[HSE] bixbyite In2O3 (Ia-3), Mo on In's site next to N on O's site, charge +1, spin 1/2, on the In site with 6 O at a mean 2.19 Å, about C1 symmetry, nucleus: In with 6 O at 2.12 to 2.24 Å, 3.95 Å from the atom with the most spin: CQ(¹¹⁵In) = -123 MHz, ηQ = 0.39, integrated spin magnetization in the atom's Voronoi volume = 0.003 electrons, s-projected spin magnetization within the atom's PAW sphere = 0.002 electrons, p contribution to the site's PAW-sphere spin magnetisation = 0.001 electrons